Computed values

formula & space group & case & method & remark & result \\
\hline
bare Ir(111) & - & ordered monolayer of the alcohol C8H18O (R-OH → RO* + ½ H2, R = octyl), 3.93 molecules per nm², 1 per cell & optB88-vdW on rev-vdW-DF2 geometries & not checked against measurements; a thicker slab probably binds a little more strongly & ΔE_rxn per molecule (vs uncoated surface + gas, negative if favourable) -0.93 eV \\
(110) BaTiO3/BaSnO3 perovskite SL & - & 2 and 2 cation planes in turn, stress-free, space group Pma2, pseudocubic axes a ≤ b, single domain at 0 K and fixed strain & LDA & the same calculation in r2SCAN+rVV10 missed its lab check; the cell is polar, so this may be a frozen ferroelectric's response & average total (electronic + ionic) dielectric constant 36.5; ε_⊥(ω = 0) normal to the layers 32.8; static dielectric constant ε_0 in the a direction 42.9; static dielectric constant along b 42.9; static dielectric constant along c 23.5 \\
adsorbate-free Cu(111) & - & one impact of a neutral 5 eV F atom, incident along the normal, on a line that passes 0.71 Å from Cu at the top and 1.90 Å from Cu at the top, slab at 0 K, at the moment of the greatest force on the projectile & r2SCAN molecular dynamics & one trajectory, not a mean & force acting on the projectile 31.0 eV/Å; projectile–nearest Cu distance 1.36 angstrom; projectile depth below the topmost host atom (negative if above) -1.08 angstrom \\
AsGa & - & Si–S complex (Si_As–S_As), charge 0, atom: Ga with 1 Si at 2.37 Å, 2 As at 2.46 Å and 1 S at 2.54 Å, 2.4 Å from the defect & PBEsol ΔSCF on r2SCAN geometries & such values missed their lab check, which had only other elements; one k-point can split like atoms by about 0.3 eV & Ga 2p core-level binding energy shift from the defect-free crystal 0.01 eV \\
wurtzite ZnO & P63mc & Ag on Zn's site next to S on O's site, charge 0, spin 1/2, about C3v symmetry, nucleus: O with 3 Zn at 1.93 to 1.95 Å and 1 Ag at 2.19 Å, 2.19 Å from the atom with the most spin, mean of 3 alike & HSE06 & - & ¹⁷O isotropic hyperfine coupling constant -17.0 MHz; ¹⁷O anisotropic hfi parameter (A∥ − a)/2 -12.5 MHz; ¹⁷O quadrupole coupling constant 0.80 MHz; asymmetry parameter η 0.65; Voronoi atomic spin population ρ 0.071 electrons; s-orbital spin population in the atom's PAW sphere 0.003 electrons \\
NTa & P-62m, hexagonal & migration of the Zn interstitial & RPBE on r2SCAN geometries & not checked against measurements; may not be converged with the cell's size & dissolution energy of Zn at the rate-limiting saddle point (reference: bulk zinc) 10.16 eV \\
a-InGaZnO (In:Ga:Zn = 1:1:2) & - & O atom (bonded to 1 In, 1 Ga and 1 Zn; 2.86 Å from the defect) at an O vacancy holding one H (charge -1; as H on metal; the missing O was bonded to 1 In, 1 Ga and 2 Zn; nearest metals In at 2.0 Å, Zn at 2.0 Å, Zn at 2.1 Å, Ga at 2.2 Å and Zn at 3.4 Å) & r2SCAN & such values missed their lab check; a learned potential made the glass; metals trap two of the electrons, and in HSE06 such forms are almost never as stable as charge +1 & C_Q(¹⁷O) 5.18 MHz; electric field gradient asymmetry parameter 0.43 \\
[Pt(C6H5N3)(OH)4(H2O)](aq) & - & octahedral, singlet, ligand bound by 1 ring N, protonated at ring N; ligand, in any protonation state: benzotriazole & ωB97M-V/SMD//B3LYP-D4 with no outer waters & - & highest occupied orbital eigenvalue ε_H -9.251 eV; LUMO energy level (E_LUMO, potentially a diffuse state) 0.171 eV; continuum solvation free energy ΔG_solv -159.6 kJ/mol; molecular electric dipole moment 10.07 D \\
N at a subsurface interstitial site of Mo(100) & - & the most weakly bound atom of an adsorbed layer of 5.0 N atoms/nm² (4 per cell), with the others left on the surface, most stable site up to 2.15 Å deep & rev-vdW-DF2 & this method missed its lab check on pure metals & energy with respect to surface-adsorbed N 2.31 eV \\
HfO2/SiO2 on strained Si0.75Ge0.25(001) lattice-matched in plane to Si & - & Si atom (bonded to 1 H at 1.48 Å, 2 Si at 2.32 to 2.33 Å and 1 Ge at 2.38 Å; bonded to the added H; 1.6 Å into the Si0.75Ge0.25 from the Si0.75Ge0.25/SiO2 interface at the channel's upper face) at a Si vacancy with added 3 H (charge 0; spin moment 1 μB; 2.9 Å into the Si0.75Ge0.25 from the Si0.75Ge0.25/SiO2 interface at the channel's upper face) in a stack & HSE06 & one small model of the interface; the alloy is an ordered stand-in & IAO-derived net atomic charge q(Si) in the ground state 0.04 e \\
reaction Ru(C2H5)Cp(CO)2* → Ru(C2H4)Cp(CO)2* + H* on Ru(10-11) & - & - & r2SCAN+rVV10//rev-vdW-DF2 & the same calculation in rev-vdW-DF2 missed its lab check; the barrier may be far too high, as the path may not begin at the reactant's lowest pose & activation energy from the adsorbed reactant 0.75 eV \\
NTa2 & P-31m, trigonal & He at a vacancy trap on the N sublattice, the lowest of the inequivalent N sites & PBEsol on rescaled r2SCAN geometries & not checked against measurements & log₁₀(N_vac/N_host) for a trapped He fraction of 0.5 at T = 100 °C -16.1; log₁₀(N_vac/N_host) for a trapped He fraction of 0.5 at T = 400 °C -9.0; log₁₀(N_vac/N_host) for a trapped He fraction of 0.5 at T = 800 °C -5.7 \\